Calculated properties

At the r²SCAN+rVV10 level, hexagonal Er₅Sb₃ in P6₃/mcm shows a formation energy of -1.1 eV atom⁻¹.

According to r2SCAN, orthorhombic AlCa₈In₂ in Immm has a formation energy of -0.3 eV atom⁻¹.

According to r2SCAN, tetragonal GaIrLa₂Rh in P4/nmm has a formation energy of -0.8 eV atom⁻¹.

According to r2SCAN, Ba3HfTa4O15 in Pc has a formation energy of -3.4 eV atom⁻¹.

According to r²SCAN+rVV10, monoclinic CsMnS₂ in C2/m has a formation energy of -1.2 eV atom⁻¹.

At the r2SCAN level, orthorhombic Ge₃NiSr₂ in Fmmm shows a formation energy of -0.6 eV atom⁻¹.

According to r2SCAN, monoclinic Co₂Se₄V in C2/m has a formation energy of -0.5 eV atom⁻¹.

According to r2SCAN, trigonal Ba₃Ga₂O₈Sn in P3̄m1 has a formation energy of -2.5 eV atom⁻¹.